Computed values

rev-vdW-DF2 gives Zr(C2H5)I3 adsorbed on Al-terminated D023-ZrAl3(110) a C-C bond length within the adsorbate of 1.54 Å and a longest Zr-I bond length within the adsorbate of 2.98 Å.